Calculated properties

r2SCAN meta-GGA predicts that a neutral Cm vacancy in CmPd3 in Pm-3m (32-atom cell, Cm-rich) (remark: doubtful) has an energy of formation of 5.74 eV.
DFT (PBEsol) gives a neutral Ni-site vacancy (next to 12 Ni) in hexagonal CoNi3 in P-6m2 (36-atom cell, Ni-rich growth conditions) an energy of formation of 1.72 eV.
r2SCAN+D3(BJ) predicts that a neutral Zn-site vacancy (5-fold site) in tetragonal Ca2Cu4Zn3Al in P-4m2 (relative to the pure elements, supercell of 30 atoms) (remark: doubtful) has an energy of formation of 1.09 eV.
HSE06 hybrid DFT predicts that a neutral Ga-site vacancy (next to 1 Ga and 1 Pt) in triclinic Y3PtGa3 in P-1 (relative to the pure elements, supercell of 28 atoms) (remark: doubtful: it includes the strain energy of another functional's geometry) has an energy of formation of 2.57 eV.
PET-MAD-S 1.6 (machine-learned potential) gives a neutral Sn-on-Ge antisite (site 5 of 5) in orthorhombic SnSi4Ge5 in Imm2 (relative to the pure elements, supercell of 30 atoms) an energy of formation of 0.33 eV.
DFT (PBEsol) predicts that a neutral Ge-site vacancy in orthorhombic SnIn2GeP4 in Fmm2 (relative to the pure elements, supercell of 32 atoms) (remark: doubtful) has an energy of formation of 1.07 eV.
r2SCAN+SOC predicts that the neutral H interstitial in tetragonal Ge4Si3 in I-4m2 (28-atom cell, Si-rich growth conditions) (remark: doubtful: it includes the strain energy of another functional's geometry) has an energy of formation of 1.71 eV.
HSE06 hybrid DFT predicts that a neutral Ir-on-Sc antisite (15-fold site) in orthorhombic Sc3IrO in Cmcm (relative to the pure elements, supercell of 30 atoms) (remark: doubtful: it includes the strain energy of another functional's geometry) has an energy of formation of 1.26 eV.
DFT (PBEsol) gives a neutral La-site vacancy in tetragonal LaCu4AsP2 in P4/nmm (relative to the pure elements, supercell of 32 atoms) an energy of formation of 3.83 eV.
HSE06 hybrid DFT gives a neutral Ir-on-Mn antisite in tetragonal TaMnIrRh in I-4m2 (relative to the pure elements, supercell of 32 atoms) (remark: doubtful: it includes the strain energy of another functional's geometry) an energy of formation of -0.51 eV.
r2SCAN meta-GGA predicts that a neutral Ge-site vacancy in trigonal Zr3Ti3Ge2Si in P31m (relative to the pure elements, supercell of 27 atoms) has an energy of formation of 4.33 eV.
r2SCAN meta-GGA predicts that a neutral Ca-site vacancy in tetragonal CaAg5In in I-4m2 (relative to the pure elements, supercell of 28 atoms) has an energy of formation of 2.18 eV.